When the aqueous conversion of [Bi(C2H3O2)(H2O)6]²⁺ (dodecahedral, singlet, ligand bound by 2 carboxyl O) to [Bi(C2H3O2)(H2O)5]²⁺ (capped trigonal prismatic, singlet, ligand bound by 2 carboxyl O) (balanced by liquid water; ligand, in any protonation state: acetate) is calculated with r2SCAN-D4/SMD//B3LYP-D4 with no outer waters (remark: not checked against measurements), the standard Gibbs energy change at 25 °C is 3.6 kJ/mol.

We ran r2SCAN ΔSCF on r2SCAN+rVV10 geometries on a surface Zn atom (bonded to 3 O, and to Cl of the adsorbate; 1.4 Å below the adsorbate-free surface's top heavy atom; one of 3 alike) beside reacted BCl3 (split into BCl (on O) and 2 × Cl (on Zn)) on hydroxylated wurtzite ZnO(0001), with 5.6 bridging OH per nm² (coverage 0.92 per nm²) (remark: its lab check passed, but had no case like this; the slab has an unscreened polarization field; the slab's own field lowers the top's lines by roughly 0.2 eV against the substrate's; other products may be lower) and found that its core-level Zn 2p3/2 binding-energy shift (relative to the substrate's own line) is 0.45 eV and its initial-state part of the Zn 2p3/2 shift (relative to the substrate's own line) is 0.36 eV.

When the reaction O-H* + HfCl4 → O-HfCl3* + HCl at a full inhibitor layer of bis(dimethylamino)dimethylsilane (bound by SiMe2(NMe2)2 + H* → SiC4H12N* + C2H7N; 1.7 per nm²), less one molecule per cell, on amorphous HfO2 with 6.7 OH/nm² (1.19 nm² cell, gas at 10 Pa) is calculated with transition-state theory on ωB97M-V//r2SCAN+rVV10 (remark: not checked against measurements; from a constrained structure, not a true saddle; one patch of a glass that a learned potential made; the true top may be higher; with estimated vibrations), the log10 of the net rate per site in s⁻¹, ignoring competing reactions (150 °C) is 1.2, the log10 of the net rate per site in s⁻¹, ignoring competing reactions (250 °C) is 3.4 and the log10 of the net rate per site in s⁻¹, ignoring competing reactions (350 °C) is 4.0.

We ran r²SCAN on an N dangling bond (backed by two Si) with added H near the interface of Si4O5N2 on Si(001) (3.7 Å into the amorphous Si4O5N2 from interface 2) (remark: one site in one model; a lower structure may be missing; not checked against measurements) and found that its binding energy (positive if bound) relative to a free H atom (Fermi level at the VBM of Si) is 4.78 eV, its binding energy (positive if bound) relative to a free H atom (Fermi level at mid-gap of Si) is 4.40 eV and its binding energy (positive if bound) relative to a free H atom (Fermi level at the CBM of Si) is 4.02 eV.

When the etch step (*N)2(*NH)SiF + HF(g) → (*N)(*NH)SiF2 + *NH (HF breaking the Si-N back bond (to *N)) on (0001)-oriented β-Si3N4 covered by OH and NH species at respective areal densities of 6.0 and 6.0 per nm² (1.50 nm² cell) is calculated with transition-state theory on HSE06-D3(BJ)//r2SCAN+rVV10 with a CCSD(T) cluster correction (remark: r2SCAN+rVV10 missed its lab check on barriers; the saddle may be that of another motion; the surface is metastable, as it has a lower form), the log10 of the rate of crossing the barrier in s⁻¹ (from the gas at 1 Torr, per free site, 25 °C) is -14.7, the log10 of the rate of crossing the barrier in s⁻¹ (from the gas at 1 Torr, per free site, 250 °C) is -7.6, the log10 of the rate of crossing the barrier in s⁻¹ (from the gas at 1 Torr, per free site, 600 °C) is -3.8, the log10 of the rate constant of crossing the barrier in s⁻¹ (from the adsorbed state, 25 °C) is -11.6, the log10 of the rate constant of crossing the barrier in s⁻¹ (from the adsorbed state, 250 °C) is -1.7 and the log10 of the rate constant of crossing the barrier in s⁻¹ (from the adsorbed state, 600 °C) is 3.6.

We ran rev-vdW-DF2 on the loss of one H atom from adsorbed CH3CH2CH2CH2 to the Co/Si-terminated CoSi(100) surface, leaving CH3CH2CH2CH* and H* (remark: not checked against measurements) and found that its reaction energy (each species adsorbed separately) is 0.43 eV.

When a Hf_{In}-Vac_{Ga} pair in GaInO4Zn [P2/m] (Ga and Zn ordered in rows, charge -1, spin 1/2, on the In site with 6 O at a mean 2.19 Å, about C1 symmetry, nucleus: In with 6 O at 2.13 to 2.22 Å, 4.87 Å from the atom with the most spin) is calculated with r2SCAN on HSE06 geometries (remark: the isotropic part lacks core polarization), the isotropic ¹¹⁵In hyperfine coupling a is -7.31 MHz and the axial ¹¹⁵In hyperfine coupling b (A∥ = a + 2b) is 0.34 MHz.

We ran dielectric-dependent range-separated hybrid r2SCAN on substitutional defect Co_Mo in an unsupported 2H-MoSe2 sheet one monolayer thick (remark: its spin or shape changed in this method; such values missed their lab check) and found that its transition level above valence band (+2/+1) is -0.13 eV, its transition level below conduction band (+2/+1) is 2.56 eV, its transition level relative to the vacuum level (+2/+1) is -6.11 eV, its transition level above valence band (+1/0) is 0.79 eV, its transition level below conduction band (+1/0) is 1.65 eV and its transition level relative to the vacuum level (+1/0) is -5.20 eV.

When the reaction MoCp(CO)* → Mo(Cp)* + CO* on Mo(321) is calculated with r2SCAN+rVV10//rev-vdW-DF2 (remark: this method puts whole depositions too far uphill), the reaction energy (each species adsorbed separately) is 0.53 eV.

When beryllium-doped InAs (F-43m) with a dopant concentration of 6.6×10²⁰ atoms/cm³ (3.7% of the indium replaced) (periodic array of neutral dopants, at the undoped r2SCAN+rVV10 lattice, no spin-orbit coupling) is calculated with r²SCAN (remark: the same calculation in HSE06 missed its lab check), the rise of the absorption edge is 0.467 eV, the optical effective mass of the holes is 0.492 m_e and the unscreened plasma energy is 1.36 eV.

We ran r2SCAN+rVV10 on the Ag(111) surface carrying 6.9 adsorbed chlorine atoms per nm², with no termination before adsorption (0.86 nm² cell) (remark: from a provisional projection) and found that its mean ICOHP of the intact back bonds to Ag before the modification (surface Ag bonded to 1 Cl of the added atoms) is -0.62 eV and its mean ICOHP of the intact back bonds to Ag after the modification (surface Ag bonded to 1 Cl of the added atoms) is -0.60 eV.

When a surface Si atom (bonded to 3 Si, and to C of the adsorbate; 0.4 Å below the adsorbate-free surface's top heavy atom) beside intact adsorbed CF3COOH on adsorbate-free Si(100) with buckled Si-Si dimers in a p(2×2) arrangement (coverage 0.85 per nm²) is calculated with r2SCAN+rVV10 (remark: at best metastable, as a reacted form is lower), the shortest bond length Si-Si is 2.32 Å, the longest bond length Si-Si is 2.34 Å and the bond length Si-C (to the adsorbate) is 1.99 Å.

We ran r2SCAN+rVV10 on oxygen-deficient Al-doped rutile TiO2 (2 Ti-site Al and 1 O vacancy in 8 f.u.) (lowest arrangement found, (001) film at +1% biaxial strain, space group Cm) (remark: not checked against measurements) and found that its share of O in the valence band edge is 0.97, its share of Ti in the conduction band edge is 0.89 and its share of O in the conduction band edge is 0.09.

We ran optB88-vdW//rev-vdW-DF2 on TiH(CH3)Cl2 adsorbed on Al-terminated Al3Ti(110) (remark: the same calculation in rev-vdW-DF2 missed its lab check) and found that its formation energy (against Ti(s), CH4(g), HCl(g) and H2(g)) is -4.11 eV.

We ran r2SCAN+rVV10 on polar orthorhombic (Pca21) ZrO2 with uncompensated vacancies on 3.12% of the O sites (stress-free, Zr32O62 cell) and found that its density is 6.010 g/cm³ and its effective polar phonon frequency is 312 cm-1.

We ran HSE06-D3(BJ)//r2SCAN+rVV10 on the reaction O-H* + WF6 → O-WF5* + HF (first ligand exchange) on amorphous SiO2 with 4.1 OH per nm² (1.45 nm² cell) (remark: one patch of a glass that a learned potential made) and found that its calculated gap of the thin slab with its surface states (before the step) is 7.32 eV, its highest occupied level of the slab (before the step, relative to vacuum) is -9.09 eV, its lowest unoccupied level of the slab (before the step, relative to vacuum) is -1.78 eV, its calculated gap of the thin slab with its surface states (after the step, with any gaseous product gone) is 4.19 eV, its highest occupied level of the slab (after the step, with any gaseous product gone, relative to vacuum) is -9.37 eV and its lowest unoccupied level of the slab (after the step, with any gaseous product gone, relative to vacuum) is -5.18 eV.